According to r2SCAN+rVV10, cubic Cl$_{6}$HgW$_{2}$ [No. 225] has a ρ$_{calc}$ of 5.69 g/cm^3, a signed distance to the hull of all other phases (positive above) of 417 meV atom⁻¹ and an atomization energy per atom of 3.36 eV per atom.
At the r2SCAN+rVV10 level, Cs2PtXe [Fm-3m] shows a G-modulus of 6 GPa and a Young modulus of 16 GPa.
According to r2SCAN+U, orthorhombic Co$_{2}$La$_{2}$O$_{5}$ [No. 62] has a largest atom-resolved magnetic moment of 2.51 μB, a magnetization of 0.00 T and a lowest energy among non-FM spin configurations, referenced to FM of -56 meV per magnetic atom.
At the r2SCAN level, FrAsS2 [Cc] shows a magnetic moment of 0.00 Bohr magnetons per atom.
At the r2SCAN level, tetragonal K$_{8}$Sb [No. 139] shows a ρ$_{calc}$ of 1.39 g/cm^3, a signed distance to the hull of all other phases (positive above) of 98 meV atom⁻¹, an atomization energy per atom of 1.19 eV per atom and a total density of states (TDOS) at E$_{F}$ of 0.52 per eV per atom.
At the PBE level, EuIrCu [Imma] shows a largest atom-resolved magnetic moment of 6.67 μB, a magnetization of 1.44 T, a modulus of the electron spin polarization P(E$_{F}$) of 39 % and a lowest energy among non-FM spin configurations, referenced to FM of 22 meV per magnetic atom.
According to r2SCAN, tetragonal MnPdPt [No. 123] has a largest atom-resolved magnetic moment of 4.01 μB, a magnetization of 0.00 T, a modulus of the electron spin polarization P(E$_{F}$) of 0.0 % and a lowest energy among non-FM spin configurations, referenced to FM of -239 meV per magnetic atom.
At the r2SCAN+rVV10 level, tetragonal Cl$_{9}$Cu$_{3}$K$_{5}$ [No. 107] shows a largest atom-resolved magnetic moment of 0.40 μB, a magnetization of 0.03 T and a lowest energy among non-FM spin configurations, referenced to FM of 1 meV per magnetic atom.
At the the learned potential PET-OMATPES, at its own relaxed structure and not DFT's level, monoclinic Au$_{4}$CsGa$_{3}$Mn [No. 8] shows a MLIP equilibrium volume V$_{0}$ of 22.35 Å³/atom, a formation energy from geometry optimization with a machine learning interatomic potential alone of -0.314 eV per atom and a ML-potential energy above competing phases at the potential's own optimised structure of 30 meV atom⁻¹.
At the r2SCAN+U level, rhombohedral Fe$_{2}$MnO$_{6}$Tc [No. 146] shows a largest atom-resolved magnetic moment of 4.05 μB, a magnetization of 0.22 T and a lowest energy among non-FM spin configurations, referenced to FM of -254.6 meV per magnetic atom.
At the r2SCAN+U level, Ca4FeO5 [I4/mmm] shows a volume per atom of 13.1 Å³/atom.
At the r2SCAN level, trigonal AlBO$_{8}$Rb$_{2}$Ti$_{2}$ [No. 143] shows a magnetic moment of 0.00 Bohr magnetons per atom.
At the r2SCAN level, tetragonal RhSiTh [No. 109] shows a magnetic moment of 0.00 Bohr magnetons per atom.
At the r2SCAN+rVV10 level, RbNaPtSe2 [Cmc21] shows a G-modulus of 17 GPa and a Young modulus of 44 GPa.
According to r2SCAN, tetragonal Mn$_{2}$P$_{2}$Th [No. 139] has a ΔH$_{f}$ of -0.95 eV per atom.
According to r2SCAN+U+rVV10, Mn4AsBr5 [C2, no. 5] has a ρ$_{calc}$ of 3.92 g/cm^3 and a signed distance to the hull of all other phases (positive above) of 40 meV atom⁻¹.
According to r2SCAN+U, Mn2Pd5O12 [P2/m] has a volume per atom of 12.9 Å³/atom.
According to HSE06, orthorhombic As$_{2}$Li$_{9}$Sb [No. 71] has a theoretical band gap of 1.49 eV.
According to r2SCAN, monoclinic Hg$_{2}$K$_{2}$MnS$_{4}$ [No. 15] has a magnetic moment of 0.00 Bohr magnetons per atom.
At the r2SCAN+U+rVV10 level, trigonal Br$_{6}$MnNb [No. 162] (remark: the magnetic order is undecided) shows a magnetic moment of 0.50 Bohr magnetons per atom.
At the r2SCAN level, orthorhombic CuHgSbSe$_{3}$ [No. 36] shows a volume per atom of 26.6 Å³/atom.
At the r2SCAN+rVV10 level, CaPdCl6 [R-3] shows a ΔH$_{f}$ of -1.37 eV per atom.
According to r2SCAN, hexagonal FeGeTi [No. 189] (NM calculation) has a ΔH$_{f}$ of -0.36 eV per atom.
According to r2SCAN, monoclinic Cr$_{3}$Mg$_{3}$S$_{8}$V$_{2}$ [No. 5] has a volume per atom of 16.9 Å³/atom.